Simulation summary

Q: What does r²SCAN ΔSCF on r²SCAN+rVV10 geometries give for an Al atom (bonded to 3 Cl, and to O of the surface) of intact adsorbed AlCl3 on amorphous SiO2 with a surface fluorine density of 4.1 nm⁻² (coverage 0.69 per nm²) (remark: its lab check passed, but had no case like this; one small patch, and a learned potential made the glass; the surface is metastable, as it has a lower form; its calibration, in a metal, may not carry over)?
A: The Al 2p3/2 binding energy (referenced to the vacuum level of the adsorbate-free surface, calibrated to one measured line) is 81.01 eV.

Q: What does HSE06 on r²SCAN geometries give for an O atom (bonded to 3 In; 3.38 Å from the defect) at an O vacancy (charge +2; the missing O was bonded to 3 In; nearest metals In at 2.0 Å, In at 2.5 Å, In at 3.4 Å, In at 3.5 Å and In at 3.7 Å) in In-Zn-O in the amorphous phase (In:Zn at. ratio 2:1) (remark: such values missed their lab check; a learned potential made the glass)?
A: The electric quadrupole coupling constant C_Q of the O-17 nucleus is 4.54 MHz.

Q: What does r²SCAN+rVV10//rev-vdW-DF2 give for the step from cyclo[C(C(CH2)(CH3))CHCHC(CH3)(O)CHCH]* and O* (initial state) to cyclo[C(C(CH)(CH3))CHCHC(CH3)(O)CHCH]* and OH* (final state) on the Ru(10-11) facet (remark: not checked against measurements)?
A: The energy of reaction with all species adsorbed separately is 0.26 eV.

Q: What does harmonic transition-state theory on optB88-vdW//rev-vdW-DF2 give for the reaction SiH4* → SiH3* + H* on Si-terminated tetragonal MoSi2(112) precovered with 4.8 Cl per nm² (1.24 nm² cell) (remark: the same calculation in rev-vdW-DF2 missed its lab check on clean surfaces' barriers; the surface itself rearranges; the layer rearranges into a higher form than its reference, and a lower one may exist; the saddle has no imaginary mode on a rigid slab)?
A: The log₁₀(k_−1/s⁻¹), reverse step, per site with θ = 1 for each reacting adsorbate, T = 300 °C is 5.5.

Q: What does DD-PBE0 on HSE06 geometries give for Rh_Hf in m-hafnium dioxide (charge 0, spin 1/2, about C1 symmetry, nucleus: O with 3 Hf at 2.15 to 2.30 Å and 1 Rh at 2.17 Å, 2.17 Å from the atom with the most spin)?
A: The isotropic ¹⁷O hyperfine constant A_iso is -5.72 MHz, the ¹⁷O anisotropic hfi parameter (A∥ − a)/2 is -2.37 MHz, the ¹⁷O nuclear quadrupole coupling e²Qq/h is -3.73 MHz and the net spin within the atom's Voronoi cell is 0.009 electrons.

Q: What does PBEsol give for Zn hopping between interstitial positions in rock-salt magnesia (path: the lowest for long-range travel, charge 0) (remark: not checked against measurements)?
A: The lowest principal component of the activation elastic dipole tensor, transition state minus the orientation average of the ground state (positive if the crystal expands) is -4.9 eV, the ΔP_2 (ΔP_1 ≤ ΔP_2 ≤ ΔP_3), principal values of the saddle-point elastic dipole minus the orientation-averaged ground-state dipole, positive = expansive is -0.3 eV and the largest eigenvalue of ΔP_ij = P_ij(saddle) − ⟨P_ij(ground state)⟩ averaged over orientations (positive for lattice expansion) is 14.1 eV.

Task: estimate the LAK on r²SCAN geometries result for an O atom (bonded to 1 In and 3 Zn; 3.72 Å from the defect) at interstitial H (charge +1; as a hydroxyl; nearest metals Zn at 2.4 Å, Ga at 2.7 Å, Zn at 2.8 Å, Ga at 2.8 Å and Zn at 2.9 Å) in amorphous InGaZnO4 with a low mass density of 5.53 g cm⁻³ (remark: such values missed their lab check; a learned potential made the glass; the sign means little, as η is near 1).
Answer: electric quadrupole coupling constant C_Q of the O-17 nucleus 2.78 MHz

Q: What does PBEsol + Kubo-Greenwood give for randomly distributed substitutional Pd on Co sites in cubic cobalt disilicide (CoSi2) (space group #225) (12.1 per 100 lattice sites, or 36% of the Co sites, atoms at rest, averaged over directions) (remark: the extrapolation to zero broadening is over 20% unsure)?
A: The residual resistivity ρ_0 is 14.6 μΩ cm and the residual electrical resistivity normalized by defect concentration is 1.2 μΩ cm per % of sites.

Q: What does HSE06 give for V_O defect in the interface region of a-Y2O3 on a-SiO2 (5.6 Å into the amorphous SiO2 from interface 1, at a site bonded to 2 Si, Fermi level at the VBM of amorphous Y2O3, against O2 molecules) (remark: one site in one model; includes a wider rearrangement of the stack; not checked against measurements)?
A: The formation energy (q = +1) is 4.46 eV.

Q: What does DD-PBE0 on HSE06 geometries give for Pt on Si's site next to interstitial Li in diamond cubic Si (space group Fd-3m) (charge 0, spin 1/2, about C1 symmetry, nucleus: Pt with 4 Si at 2.34 to 2.36 Å and 1 Li at 2.50 Å, part of the defect and with the most spin) (remark: transition-metal guests' couplings missed their lab check; the ground state is unsure; the orbital term is left out, and may be large)?
A: The ¹⁹⁵Pt dipolar hyperfine constant A_dip (A_∥ = A_iso + 2A_dip) is 235 MHz.

Task: estimate the r²SCAN result for a Ga atom (bonded to 4 O; 2.38 Å from the defect) at an O vacancy (charge +2; the missing O was bonded to 3 Ga; nearest metals Ga at 1.8 Å, Ga at 2.3 Å, Ga at 2.4 Å, Ga at 2.5 Å and In at 3.5 Å) in In-Ga-O in the amorphous phase (In:Ga at. ratio 1:5) (remark: not checked against measurements; a learned potential made the glass; without the cell's charged background, about 0.2 eV higher per unit of positive charge; with the core hole its sign may differ).
Answer: initial-state Ga 1s core-level binding energy shift relative to the Ga average in the defect-free film 0.04 eV and Ga 1s binding energy shift in the initial-state approximation, relative to the same atom without the defect 0.27 eV

Task: estimate the HSE06 result for Be on Ga's site next to O on As's site in zinc-blende GaAs (space group F-43m) (charge -1, spin 1/2, about Cs symmetry) (remark: this charge is never the stable one).
Answer: integrated spin density summed over all As sites 0.30 electrons, integrated spin density summed over all Be sites 0.01 electrons, integrated spin density summed over all Ga sites 0.60 electrons and integrated spin density summed over all O sites 0.08 electrons

Task: estimate the PBEsol ΔSCF on r²SCAN+rVV10 geometries result for a surface W atom (bonded to H, O and 10 W; 1.1 Å below the adsorbate-free surface's top heavy atom) beside the adsorbed product of the step NH3 → NH2* + H* (NH3 dissociates at a bond to H) on W(110) surface with a 1/2 ML (2×1) oxygen overlayer in threefold sites (coverage 0.88 per nm²) (remark: its lab check passed, but had no case like this; the product may have lower forms).
Answer: W 4f7/2 binding energy (referenced to the Fermi level, calibrated to one measured line) 31.55 eV and W 4f7/2 binding energy shift relative to the substrate peak 0.16 eV

Task: estimate the ωB97M-V/SMD//B3LYP-D4 result for the transition state in the aqueous cleavage of the Zr-O bond of Zr(OH)3-OZr(OH)3 (a cluster model of ZrO2) by OH⁻ (4 further explicit waters, etchant at 1 mol/L, hydrolysis; at this point: Zr-O breaks).
Answer: Zr–O(leaving group) Wiberg bond index 0.06, charge of the central Zr in Knizia's intrinsic atomic orbital scheme 1.74 e and q_IAO(leaving O) -0.86 e

Q: What does r²SCAN+rVV10 give for the etch step (*N)(*O)2Si(NH2) + HF(g) → (*N)(*O)2SiF + NH3(g) (HF replacing NH2) on amorphous Si2N2O with NH2, OH and NH surface densities of 1.7, 3.4 and 3.4 nm⁻², respectively (at the Si that starts bonded to O at 1.63, O at 1.64, N at 1.71 and N at 1.72 Å, whose 1.71 Å bond breaks, 1.18 nm² cell) (remark: its edge-sharing tetrahedra may be unusually reactive; one patch of a glass that a learned potential made; one site of one small amorphous model; the surface is metastable, as it has a lower form)?
A: The ZPE correction to the reaction energy (separated reactants → separated products) is 0.05 eV.

Task: estimate the optB88-vdW//rev-vdW-DF2 result for SiHCl* → SiCl* + H* on Rh(100) (remark: the same calculation in rev-vdW-DF2 missed its lab check; the saddle is mainly another motion than the bond's breaking).
Answer: barrier height from the adsorbed reactant to the transition state 0.25 eV

Q: What does r²SCAN-D4/SMD//B3LYP-D4 give for the breaking of the silicon–silicon bond in SiH3-SiH3 (a molecular model of silicon) by the HF2⁻ ion in water (2 further explicit waters, etchant at 1 mol/L, associative path) (remark: this method missed its lab check)?
A: The ΔG of the reactant complex vs. separated reactants (25 °C) is 28.6 kJ/mol, the free energy of the Si–F bond-forming transition state TS1 relative to the isolated reactants at 25 °C is 67.9 kJ/mol, the ΔG of the first intermediate (adduct) vs. separated reactants at 25 °C is 62.9 kJ/mol, the Gibbs energy of the 2nd intermediate with respect to the infinitely separated reactants at 25 °C (bond ruptured, new group attached to the centre) is 96.3 kJ/mol, the ΔG of TS3 vs. separated reactants (Si-F bond forming, 3 H transfers, 25 °C) is 95.2 kJ/mol and the relative free energy of the product complex (PC) at 25 °C, with the sum of the isolated reactants set to zero is -67.2 kJ/mol.

Q: What does PBEsol on r²SCAN geometries give for Re on Ta's site in amorphous Ru50Ta50 (mean over sites) (remark: not checked against measurements; a learned potential made the glass; only 1 site gave a value; sites were chosen for an easy hop of the host's atom)?
A: The migration energy for exchange with a neighbouring Ta vacancy is 1.21 eV.

Task: estimate the DD-r²SCAN result for the Cl_O–Ga_Zr pair in baddeleyite (zirconium oxide) (in its lowest form at each charge) (remark: not checked against measurements).
Answer: (0/2-) charge transition level above the VBM 5.49 eV, pressure coefficient of the (0/-2) charge transition level with respect to the valence band edge 9 meV/GPa and pressure derivative of the (0/-2) level depth below the conduction-band minimum -7 meV/GPa

Q: What does HSE06 on r²SCAN+rVV10 geometries give for Y-doped m-HfO2 (P21/c), 6.25 cat% Y, with 1.56% compensating O vacancies (clamped to the polar phase's (001) plane at -1% biaxial strain, in its own lowest orientation, one quasi-random Hf30Y2O63 cell) (remark: not checked against measurements)?
A: The energy relative to the polar orthorhombic Pca2_1 film is -43.8 meV per formula unit.

Q: What does finite-field PBEsol give for those unreacted Si-H bonds that were held in place (7 per cell) around the step Si-H* + MoO2Cl2 → Si-MoO2Cl* + HCl on 4H-SiC(0001) with 1 ML of H atop the surface Si atoms (1.0 nm² cell) (remark: not checked against measurements; the product may have lower forms; each bond is taken as a local mode)?
A: The combined infrared band strength of their stretches following the step, for polarisation normal to the surface is 58 km/mol.

Q: What does r²SCAN on HSE06 geometries give for the Be_C–H_i pair in cubic diamond (carbon) (charge 0, spin 1/2, about Cs symmetry) (remark: probably depends on the cell's size)?
A: The integrated spin density summed over all Be sites is 0.06 electrons, the integrated spin density summed over all C sites is 0.92 electrons and the integrated spin density summed over all H sites is 0.02 electrons.

Task: estimate the HSE06 ΔSCF on r²SCAN+rVV10 geometries result for a C atom (in C12H9Co2O6; bonded to C and 2 Co, and to Si of the surface) of reacted dicobalt hexacarbonyl tert-butylacetylene (split into C12H9Co2O6 (on N and Si) and H (on N)) on bare β-Si3N4 (0001) surface (coverage 0.67 per nm²) (remark: not checked against measurements; the surface is metastable, as it has a lower form; other products may be lower).
Answer: core-level C 1s binding-energy shift (relative to C bonded to H, C and 2 Co in gaseous CCTBA) -1.26 eV

Task: estimate the r²SCAN with semicore states result for an In atom (bonded to 4 O at 2.03 to 2.10 Å) in amorphous oxide with a metal composition of In:Ga:Zn = 1:1:4 (defect-free, quenched sample 5) (remark: such values missed their lab check, which had only other elements; a learned potential made the glass).
Answer: quadrupole coupling constant C_Q of ¹¹⁵In -200 MHz

Task: estimate the r²SCAN+rVV10 result for zinc blende Zn0.67Mg0.33O with Se on 2.08% of the anion sites (stress-free, one quasi-random Zn32Mg16O47Se cell).
Answer: average volume per cation 23.75 Å3

Q: What does binary-encounter-Bethe (BEB) theory on G0W0 levels//ωB97X-D3(BJ) give for gaseous CBr3I (name: tribromoiodomethane) (remark: not checked against measurements)?
A: The total ionisation cross section σ_ion for 10 eV electrons is 0.0404 Å², the total ionisation cross section σ_ion for 12 eV electrons is 1.49 Å², the total ionisation cross section σ_ion for 15 eV electrons is 4.91 Å², the total ionisation cross section σ_ion for 20 eV electrons is 10.0 Å², the total ionisation cross section σ_ion for 30 eV electrons is 16.0 Å² and the total ionisation cross section σ_ion for 50 eV electrons is 19.9 Å².

Task: estimate the HSE06 result for the Mg_Al–H_i pair in w-aluminum nitride (charge -1, spin 1/2, about Cs symmetry, nucleus: N with 3 Al at 1.84 to 1.87 Å, 1 Mg at 2.04 Å and 1 H at 2.07 Å, 2.07 Å from the atom with the most spin, mean of 2 alike) (remark: this charge is never the stable one).
Answer: smallest-magnitude principal value of the ¹⁴N hyperfine tensor 14.8 MHz, nitrogen-14 hyperfine interaction tensor eigenvalue with the middle absolute value 14.8 MHz, largest-magnitude principal component of the nitrogen-14 hyperfine interaction 29.5 MHz and core polarisation term of the ¹⁴N isotropic HFCC -4.51 MHz

Task: estimate the RPBE on r²SCAN geometries result for dissolved Ga in TaN (space group P-62m) (rich limits set by the pure elements or spontaneous vacancies, ignoring other compounds) (remark: the same calculation in r2SCAN missed its lab check; may not be converged with the cell's size; this route is in doubt).
Answer: activation energy for Ta-vacancy-mediated diffusion at equilibrium under Ta-rich conditions, referenced to the most stable site 6.47 eV and activation energy for Ta-vacancy-mediated diffusion at equilibrium under N-rich conditions, referenced to the most stable site 4.50 eV

Task: estimate the r²SCAN result for the (10-10) surface of hexagonal gallium(III) phosphide (GaP) (space group #186) (wurtzite structure, 20.0 Å slab, relaxed in the 1×1 cell, cut between atomic planes 2.22 Å apart, with Ga and P outermost on both sides, for the outermost P atom).
Answer: outward displacement from the ideal bulk position 0.20 Å, lateral displacement relative to the bulk-terminated position 0.10 Å, Bader charge -0.78 e and nearest P–Ga separation 2.243 Å

Task: estimate the r²SCAN+rVV10 result for HBr adsorbed on bare TiC(100) (coverage 0.82 per nm², intact) (remark: at best metastable, as a reacted form is lower in r2SCAN+rVV10).
Answer: deformation energy of the substrate 0.02 eV, adsorbate distortion energy 0.00 eV, adsorbate-surface interaction energy E_int at the adsorbed geometry -0.35 eV, E_c^nl contribution to E_ads -0.16 eV, change in zero-point energy upon adsorption 0.03 eV and top harmonic vibrational wavenumber of the adsorbate 2581 cm⁻¹

Task: estimate the LAK on r²SCAN geometries result for Cd-substituted GaSb (F-43m, 1.56% Cd occupancy on the Ga site, 2.7×10²⁰ cm⁻³) (periodic array of neutral dopants, at the undoped r2SCAN+rVV10 lattice, no spin-orbit coupling) (remark: not checked against measurements).
Answer: L-valley energy relative to the conduction band minimum in the undoped host 0.129 eV, L-valley energy relative to the conduction band edge (doped minus undoped) -0.002 eV, CBM-referenced energy of the pristine host's conduction valley at 0.81 of the Γ→X path 0.464 eV and doping-induced change in the Δ-valley energy (k = 0.81 ΓX) relative to the conduction band edge -0.001 eV

Q: What does r²SCAN give for an N vacancy with added 2 F near the interface of Al2O3 on Al0.25Ga0.75N(0001) (1.5 Å into the Al0.25Ga0.75N from interface 1, the Ga face, (0001), of Al0.25Ga0.75N against Al2O3) (remark: one site in one model; a metastable level in HSE06; includes a wider rearrangement of the stack; the same calculation in HSE06 missed its lab check)?
A: The thermodynamic charge-state transition energy (+1/0) from the valence band top of Al0.25Ga0.75N is 2.81 eV and the thermodynamic charge-state transition energy (0/-1) from the valence band top of Al0.25Ga0.75N is 2.01 eV.